Calculated properties

With r2SCAN, we obtain for Sc8GeAs3Se4 [R-3m] an absorption cross section per unit volume of a small sphere in water from 400 to 700 nm of 14 μm²/μm³ and an absorption cross section per unit volume of a small sphere in water from 700 to 1350 nm of 12 μm²/μm³.

Calculations on Hf4RuZn3 intermetallic [P4/mmm] with r2SCAN yield an absorption cross section per unit volume of a small sphere in water from 400 to 700 nm of 13 μm²/μm³ and an absorption cross section per unit volume of a small sphere in water from 700 to 1350 nm of 3.4 μm²/μm³.

Calculations on La4Ni2Al5 intermetallic [P2/m] with r2SCAN yield an absorption cross section per unit volume of a small sphere in water from 400 to 700 nm of 18 μm²/μm³ and an absorption cross section per unit volume of a small sphere in water from 700 to 1350 nm of 5.2 μm²/μm³.

Calculations on Mg6Ni5 intermetallic [Immm] with r2SCAN yield an absorption cross section per unit volume of a small sphere in water from 400 to 700 nm of 20 μm²/μm³ and an absorption cross section per unit volume of a small sphere in water from 700 to 1350 nm of 4.7 μm²/μm³.